Q: What does MACE-MPA-0 (machine-learned potential) give for CsRbTl$_{2}$BrCl$_{5}$ (Imm2, no. 44) (remark: doubtful: the cell and its end members may not have kept one structure)?
A: The formation energy referenced to the I4mm phases of Cs$_{2}$Tl$_{2}$BrCl$_{5}$ and Rb$_{2}$Tl$_{2}$BrCl$_{5}$ is -0.367 meV per atom.